| formula | case | theory | remark | change in atomic-sphere s occupancy Δn$_s$ (same atom, with the defect minus without) |
|---|---|---|---|---|
| non-crystalline In–Ga–Zn oxide with [In]:[Ga]:[Zn] = 3:2:1 | In atom (with a share of the trapped electrons; neighbours O at 2.10, 2.16 and 2.29 Å; nearest metal In at 2.99 Å; 2.49 Å from the defect) at interstitial H (charge -1; as a hydroxyl; nearest metals In at 2.5 Å, In at 2.6 Å, Ga at 2.6 Å, In at 2.6 Å and In at 2.8 Å) | r²SCAN | a learned potential made the glass; it may ionize in a larger cell; metals trap two of the electrons, and in HSE06 such forms are almost never as stable as charge +1 | 0.20 |
| amorphous indium gallium oxide with an atomic In:Ga ratio of 1:2 | In atom (with a share of the trapped electrons; neighbours O at 2.15, 2.23, 2.25 and 2.31 Å; nearest metal Ga at 2.74 Å; 1.59 Å from the defect) at an O vacancy (charge 0; the missing O was bonded to 1 In and 2 Ga; nearest metals In at 1.6 Å, Ga at 1.7 Å, Ga at 2.4 Å, Ga at 3.2 Å and Ga at 3.7 Å) | r²SCAN | a learned potential made the glass | 0.14 |
| amorphous indium gallium oxide with an atomic In:Ga ratio of 3:1 | Ga atom (with a share of the trapped electrons; neighbours O at 1.86, 1.88 and 1.89 Å; nearest metal In at 2.74 Å; 1.31 Å from the defect) at an O vacancy with one H 3.6 Å away (charge -1; as H on metal; the missing O was bonded to 3 In and 1 Ga; the metals nearest to the vacant site are Ga at 1.3 Å, In at 1.7 Å, In at 2.6 Å, In at 2.6 Å and In at 3.7 Å) | r²SCAN | a learned potential made the glass; metals trap two of the electrons, and in HSE06 such forms are almost never as stable as charge +1 | 0.06 |
| amorphous indium gallium oxide with an atomic In:Ga ratio of 2:1 | In atom (with a share of the trapped electrons; neighbours O at 2.17, 2.21, 2.23, 2.34 and 2.37 Å; nearest metal Ga at 3.08 Å; 1.86 Å from the defect) at an O vacancy (charge 0; the missing O was bonded to 2 In and 1 Ga; nearest metals Ga at 1.5 Å, In at 1.9 Å, In at 2.4 Å, In at 3.2 Å and Ga at 3.3 Å) | r²SCAN | a learned potential made the glass | 0.06 |
| InGaZnO$_4$ in a low-density amorphous state at 5.24 g/cm³ | In atom (with a share of the trapped electrons; neighbours O at 2.10, 2.19, 2.34 and 2.63 Å; nearest metal Zn at 2.86 Å; 2.0 Å from the defect) at an O vacancy with one H 3.1 Å away (charge -1; as H on metal; the missing O was bonded to 1 In, 2 Ga and 1 Zn; the metals nearest to the vacant site are Zn at 1.6 Å, In at 2.0 Å, Ga at 2.3 Å, In at 3.2 Å and Ga at 3.4 Å) | r²SCAN | a learned potential made the glass; it may ionize in a larger cell; metals trap two of the electrons, and in HSE06 such forms are almost never as stable as charge +1 | 0.17 |
| non-crystalline In–Ga–Zn oxide with [In]:[Ga]:[Zn] = 2:1:1 | In atom (with a share of the trapped electrons; neighbours O at 2.07, 2.12, 2.17, 2.22 and 2.46 Å; nearest metal In at 2.82 Å; 2.6 Å from the defect) at an O vacancy (charge 0; the missing O was bonded to 2 In, 1 Ga and 1 Zn; nearest metals Ga at 2.2 Å, Zn at 2.2 Å, In at 2.3 Å, In at 2.6 Å and In at 3.0 Å) | r²SCAN | a learned potential made the glass; includes a lasting rearrangement of the glass | 0.07 |
| amorphous In-Ga-Zn oxide (In:Ga:Zn = 4:1:1) | Ga atom (with a share of the trapped electrons; neighbours O at 1.85, 1.87 and 1.90 Å; nearest metal In at 2.79 Å; 1.66 Å from the defect) at an O vacancy with one H 3.7 Å away (charge -1; as H on metal; the missing O was bonded to 4 In; the metals nearest to the vacant site are Ga at 1.7 Å, In at 1.7 Å, In at 1.8 Å, In at 3.2 Å and Zn at 3.6 Å) | r²SCAN | a learned potential made the glass; it may ionize in a larger cell; metals trap two of the electrons, and in HSE06 such forms are almost never as stable as charge +1 | 0.08 |
| amorphous gallium zinc oxide with an atomic Ga:Zn ratio of 1:1 | Zn atom (with a share of the trapped electrons; neighbours O at 1.89 and 2.01 Å; nearest metal Ga at 2.32 Å; 2.31 Å from the defect) at interstitial H (charge -1; as a hydroxyl; nearest metals Zn at 2.3 Å, Zn at 2.4 Å, Ga at 2.6 Å, Zn at 2.9 Å and Ga at 2.9 Å) | r²SCAN | a learned potential made the glass; metals trap two of the electrons; includes a lasting rearrangement of the glass | 0.13 |
| amorphous indium gallium oxide with an atomic In:Ga ratio of 1:1 | Ga atom (with a share of the trapped electrons; neighbours O at 1.89, 1.89 and 1.96 Å; nearest metal Ga at 2.66 Å; 1.53 Å from the defect) at an O vacancy (charge 0; the missing O was bonded to 3 Ga; nearest metals Ga at 1.5 Å, Ga at 1.6 Å, Ga at 2.4 Å, In at 3.4 Å and Ga at 3.4 Å) | r²SCAN | a learned potential made the glass | 0.09 |
| non-crystalline In–Ga–Zn oxide with [In]:[Ga]:[Zn] = 3:1:2 | In atom (with a share of the trapped electrons; neighbours O at 2.13, 2.21, 2.28 and 2.43 Å; H at 2.22 Å; nearest metal In at 2.73 Å; 1.96 Å from the defect) at an O vacancy holding one H (charge -1; as H on metal; the missing O was bonded to 3 In and 1 Ga; nearest metals In at 2.0 Å, Ga at 2.1 Å, In at 2.2 Å, In at 2.2 Å and Zn at 3.3 Å) | r²SCAN | a learned potential made the glass; it may ionize in a larger cell; metals trap two of the electrons, and in HSE06 such forms are almost never as stable as charge +1 | 0.12 |
| amorphous In-Zn oxide (In:Zn = 1:3) | Zn atom (with a share of the trapped electrons; neighbours O at 2.01, 2.02 and 2.05 Å; nearest metal In at 2.70 Å; 1.18 Å from the defect) at an O vacancy (charge 0; the missing O was bonded to 2 In and 1 Zn; nearest metals Zn at 1.2 Å, In at 1.9 Å, In at 2.1 Å, Zn at 3.2 Å and Zn at 3.4 Å) | r²SCAN | a learned potential made the glass | 0.09 |
| glassy In$_2$O$_3$ | In atom (with a share of the trapped electrons; neighbours O at 2.12, 2.13, 2.24 and 2.57 Å; nearest metal In at 2.86 Å; 1.87 Å from the defect) at an O vacancy (charge 0; the missing O was bonded to 4 In; nearest metals In at 1.9 Å, In at 2.1 Å, In at 2.3 Å, In at 2.8 Å and In at 3.9 Å) | r²SCAN | a learned potential made the glass; the structure isn't a minimum in HSE06; it may ionize in a larger cell | 0.13 |